compound, symmetry, case, method, remark, result
unsupported (001) nanosheet of 6 cation layers taken from the θ polymorph of Al2O3 (C2/m), -, "11.8 × 2.9 × 5.6 Å cell setting, 2×1 lateral supercell, uptake of 2 HCl per 34 Å² of each surface", r2SCAN+rVV10, not checked against measurements, "cation layer 1–2 spacing change vs. bulk (layer 1 at surface, avg. of both sides) -0.1 %; cation layer 2–3 spacing change vs. bulk (layer 1 at surface, avg. of both sides) 0.1 %; cation layer 3–4 spacing change vs. bulk (layer 1 at surface, avg. of both sides) 0.1 %"
sublimation In2(C7H13N2)2(Me)4(s) → In2(C7H13N2)2(Me)4(g) (C7H13N2 has SMILES CC(C)[N-]C1=NCCC1), -, "molecular crystal, SG P21/c, 2 f.u./primitive cell, hypothetical packing modeled on the Al analog", rev-vdW-DF2, "this method missed its lab check on differences between like compounds; the real compound may be bridged, and far less volatile; this functional's sublimation energies depend on the pseudopotentials", static sublimation energy without vibrational contributions 139.1 kJ mol⁻¹; ΔH_sub(298 K) estimated as ΔE_static − 2RT 134.2 kJ mol⁻¹; negative of the intermolecular lattice energy 143.9 kJ mol⁻¹; intramolecular energy change on going from the crystal conformation to the relaxed gas-phase conformation -4.7 kJ mol⁻¹
amorphous Si3N4 with 4.3 NH2 and 4.3 NH per nm², -, "reaction [C2H2O2]H* + RuO4 → [C2H2O2]ORuO2(OH)* at a full inhibitor layer of acetic acid (bound by AcOH + NH2* → C2H3O2* + NH3; 4.3 per nm²), less one molecule per cell,, 1.16 nm² cell, gas at 10 Pa", transition-state theory on r2SCAN+rVV10, not checked against measurements; its edge-sharing tetrahedra may be unusually reactive; one patch of a glass that a learned potential made; the slab has a lower form; with estimated vibrations, "log10(r_net / s⁻¹) per site at 150 °C, competing reactions neglected -7.4; log10(r_net / s⁻¹) per site at 250 °C, competing reactions neglected -5.9; log10(r_net / s⁻¹) per site at 350 °C, competing reactions neglected -5.0"
the gas-phase reaction Ir(Me-amd)(chd) → Ir(Me-amd) + chd, -, "Me-amd: N,N'-dimethylacetamidinato, chd: 1,3-cyclohexadiene", PBE0-D3(BJ), not checked against measurements, bond strength as the dissociation enthalpy at T = 298 K 413.4 kJ mol⁻¹; entropy of reaction at 298 K and 1 bar 201 J/(mol K)
an O vacancy near the interface of amorphous HfO2 on amorphous In3GaZn2O8, -, "0.5 Å into the amorphous In3GaZn2O8 from interface 1, at a site bonded to 1 Ga + 1 Hf + 1 Zn", HSE, one site in one model; a lower structure may be missing; this method missed its lab check, defect effective U parameter centered on charge state +1 -1.24 eV
Mo(CO)(NH3) + CO dissociation channel of the isolated Mo(CO)2(NH3) molecule, -, -, B2GP-PLYP-D3(BJ)//ωB97X-D3(BJ), not checked against measurements; a ground state's spin is unsure, dissociation energy at 0 K 2.45 eV
amorphous InGaZnO4 of low density (5.24 g/cm³), -, "Zn atom (bonded to 5 O at 1.99 to 2.29 Å), defect-free, quenched sample 5", r²SCAN, such values missed their lab check; a learned potential made the glass, ⁶⁷Zn NQCC (C_Q) 17.9 MHz; asymmetry η_Q of the quadrupole coupling tensor 0.66
"Ru(0001), with a quarter layer of O in hcp hollows (2×2)", -, "C atom (bonded to H, 2 C and Zr; one of 5 alike) of intact adsorbed ZrCp(NMe2)3, coverage 0.99 per nm²", RPBE ΔSCF on r2SCAN+rVV10 geometries, not checked against measurements, "core-level C 1s binding-energy shift (relative to C bonded to H, 2 C and Zr in gaseous ZrCp(NMe2)3, after adding the adsorbate-free surface's work function) -0.11 eV"
sphalerite-type GaN with Nd occupying 4.17% of the cation sublattice, -, "relaxed lattice parameters and positions (zero stress), one Ga46Nd2N48 SQS, no configurational averaging", HSE06 on r2SCAN+rVV10 geometries, not checked against measurements, energy above the wurtzite phase 25.1 meV per formula unit
hexagonal MoSi2(10-11) surface reaction MoI2(ad) + H(ad) → MoI(ad) + HI(ad) (Si termination), -, -, harmonic transition-state theory on RPBE//rev-vdW-DF2, "the saddle is only one stage's, and another may be higher; DFT didn't follow the whole path", "log10 of the forward rate constant in s⁻¹ at 200 °C, per site at unit coverages -2.2; log10 of the forward rate constant in s⁻¹ at 300 °C, per site at unit coverages 0.4; log10 of the forward rate constant in s⁻¹ at 400 °C, per site at unit coverages 2.3; log10 of the reverse rate coefficient in s⁻¹ per surface site at 300 °C, for unit coverages of the reacting species 9.9"
anatase (TiO2), -, interstitial Au, r2SCAN with HSE06 band edges, "a lower state may be missing; spin-orbit coupling matters here, and is left out; less sure for a partly filled d or f shell; the host's gap is unsure", transition level ε(+/3+) measured from the VBM 2.37 eV; transition level ε(+/3+) measured down from the CBM 1.27 eV
reactant complex (RC) of HfCl4(g) + Si(OOH)(OSiH3)3(g) → Hf(OOSi(OSiH3)3)Cl3(g) + HCl(g), -, singlet; second reactant: a molecular model of a hydroperoxide; surface modeled: silica, ωB97X-D3(BJ), -, distance between the Hf and Cl atoms whose bond is broken in the reaction 2.45 Å; Mayer bond order (MBO) of the Hf–Cl bond cleaved during the reaction 0.86; distance between the H and O atoms whose bond is broken in the reaction 0.99 Å; Mayer bond order (MBO) of the H–O bond cleaved during the reaction 0.90; separation of the hafnium and oxygen atoms between which the reaction forms a bond 3.30 Å; Mayer bond index of the Hf-O bond that the reaction creates 0.03
"self-supporting (101)-cut sheet of orthorhombic HfO2 (polar space group Pmn2_1, No. 31) made up of 6 layers of cations", -, "indexed to lattice parameters 3.4, 5.1 and 3.8 Å, each 26 Å² cell with 1 additional F⁻ on the positive surface and an equal number of F on O sites of the negative surface", r2SCAN+rVV10, not checked against measurements; it may have no barrier to the lower form; only metastable, "cation interlayer relaxation Δd_1,2 vs. bulk (counted from the P+ surface) -5.0 %; cation interlayer relaxation Δd_2,3 vs. bulk (counted from the P+ surface) -0.6 %; cation interlayer relaxation Δd_3,4 vs. bulk (counted from the P+ surface) -0.1 %; cation interlayer relaxation Δd_4,5 vs. bulk (counted from the P+ surface) 0.4 %; cation interlayer relaxation Δd_5,6 vs. bulk (counted from the P+ surface) -1.1 %"
HfZrO4, Pc, "F on O's site next to Mg on Hf's site, an ordered alloy, in its lowest form at each charge", DD-r2SCAN, not checked against measurements, "algebraically smallest eigenvalue of P_ij, the elastic dipole tensor, in the -1 charge state with E_F at the valence-band edge (positive if the crystal expands) -1.7 eV; P_2 (principal elastic dipole components ordered P_1 ≤ P_2 ≤ P_3, positive = expansive), q = -1, E_F = E_VBM 1.2 eV; P_1 in the -1 charge state for E_F = E_v (elastic dipole principal values ordered P_1 ≥ P_2 ≥ P_3, positive for dilatation of the crystal) 3.4 eV"
isolated neutral F–F atom pair, -, "most stable electronic state found, E = 0 for the dissociated atoms", scalar-relativistic PBE0, not checked against measurements, interaction energy at a separation of 0.7 Å 56.05 eV; interaction energy at a separation of 0.8 Å 28.21 eV; interaction energy at a separation of 0.9 Å 13.37 eV; interaction energy at a separation of 1 Å 5.487 eV; interaction energy at a separation of 1.1 Å 1.397 eV; interaction energy at a separation of 1.2 Å -0.589 eV
adsorbed CCCCC on Al/Ir-terminated IrAl(110), -, -, rev-vdW-DF2, -, minimum bond length from adsorbed-species carbon to surface iridium 1.97 Å; minimum bond length from adsorbed-species carbon to surface aluminum 2.14 Å; longest C-C bond length in the adsorbate 1.34 Å